MgZnAlO$_2$(BO$_3$) (#55) was studied in r2SCAN meta-GGA, where its bulk elastic modulus equals 187 GPa.

Mg3Ga9As11 (R3m) was studied in r2SCAN meta-GGA, where its modulus of elasticity in shear equals 40 GPa and its tensile modulus equals 99 GPa.

Within r2SCAN meta-GGA, the (001) surface plane of TaW$_3$Ir$_4$Pt$_4$ (#12) is found to have a specific surface energy of 2.44 J m⁻².

Within r2SCAN meta-GGA, SmTc$_2$Si$_2$ (#139) (remark: 4f moments left out; the magnetic order is undecided) is found to have a net spin moment of 0.21 μ_B/atom.

Within DD-RSH-CAM with spin-orbit coupling, TlNbF$_6$ (#148) is found to have a calculated bandgap of 6.60 eV.

Hg3Cd8MoTe8Se4 (Cm) was studied in r2SCAN+rVV10, where its ΔE$_f$ equals -0.35 eV/atom.

The (20-1) surface plane of Lu$_5$Bi$_3$S$_{12}$ (#6) was studied in r2SCAN+rVV10, where its semi-local DFT electron affinity (EA) equals 3.72 eV and its ionisation energy I at the semilocal level equals 5.92 eV.

Ni16Pt16Ge6Si24BAs (P1) was studied in r2SCAN meta-GGA, where its modulus of elasticity in shear equals 75 GPa and its tensile modulus equals 197 GPa.

Within r2SCAN+rVV10, the (001) surface plane of Sc$_{15}$N$_{17}$ (#129) is found to have a specific surface energy of 0.09 J m⁻².

AgBiCuSbS4 (Pmn21) was studied in r2SCAN+D4, where its calculated bandgap equals 0.96 eV.

Hf$_7$B$_{10}$N$_2$ (#166) was studied in r2SCAN meta-GGA, where its ΔE$_f$ equals -1.24 eV/atom.

ScHfN (Cmmm) was studied in r2SCAN meta-GGA, where its net spin moment equals 0.00 μ_B/atom.

Within r2SCAN meta-GGA, Zr$_2$Te (#129) is found to have a modulus of elasticity in shear of 32 GPa and a tensile modulus of 76 GPa.

Within HSE06 hybrid DFT, SrMgSbI (P3m1) is found to have a calculated bandgap of 2.34 eV.

LaMg15Hf15VB64 (P6/mmm) was studied in r2SCAN meta-GGA, where its mean atomic volume equals 9.9 Å³ per atom.

Within r2SCAN+U+rVV10, Ti(OH)$_4$ (#43) is found to have a bulk elastic modulus of 76 GPa.

Within r2SCAN+U, Co7PtAs16O48 (C2/m) is found to have a mean atomic volume of 10.1 Å³ per atom.

MnRh2ZnSb (P4/nmm) was studied in DFT (PBEsol), where its modulus of elasticity in shear equals 39 GPa and its tensile modulus equals 107 GPa.

The (001) surface plane of W$_2$Te$_3$ (#12) was studied in rev-vdW-DF2, where its E$_{vac}$ − E$_F$ equals 4.18 eV.

Within r2SCAN meta-GGA, the (10-1) surface of Rb32AcTi7O31F (P1) is found to have a specific surface energy of 0.37 J m⁻².

Within r2SCAN meta-GGA, Sc2CuAl3 (R-3m) is found to have a bulk elastic modulus of 100 GPa.

Cs3RbTe (Pm-3m) was studied in r2SCAN+rVV10, where its net spin moment equals 0.00 μ_B/atom.

BaZr$_2$Si$_2$O (#59) was studied in r2SCAN meta-GGA, where its mean atomic volume equals 18.8 Å³ per atom.

Within r2SCAN+rVV10, against HSE06's band edges, P at the S position in CdZn$_2$BeS$_4$ (#121) is found to have an acceptor CTL w.r.t. VBM of 1.18 eV, a deepest defect transition level, from the nearer of the VBM and CBM of 1.18 eV, an acceptor-related emission peak energy of 1.98 eV and a classical carrier capture barrier ΔE$_b$ of 2.65 eV.

TaMo$_{35}$N$_{19}$ (#8) was studied in r2SCAN meta-GGA, where its modulus of elasticity in shear equals 149 GPa and its tensile modulus equals 388 GPa.

Within HSE06+D3, Hg2InGa2AlS8 (C2) is found to have a mean atomic volume of 22.6 Å³ per atom.

Y$_7$TiW$_7$SiO$_{32}$ (#1) was studied in r2SCAN+U, where its mean atomic volume equals 12.3 Å³ per atom.

Within r2SCAN meta-GGA, Fe$_6$CuAlC (#216) is found to have a net spin moment of 1.64 μ_B/atom.

The (0001) surface of SrI2 (P-3m1) was studied in r2SCAN+rVV10, where its ionization energy equals 7.05 eV.

SnO$_2$ (#60) was studied in evGW0, where its calculated bandgap equals 3.69 eV. As measured, SnO2 (P42/mnm) has a band gap of 3.5 eV (approximate).

The (010) surface plane of Ta$_2$O$_5$ (#12) was studied in r2SCAN meta-GGA, where its specific surface energy equals 0.92 J m⁻².

Within r2SCAN+rVV10, the (001) surface plane of SrCu$_2$GeS$_4$ (#121) (remark: may be polar) is found to have a specific surface energy of 1.03 J m⁻².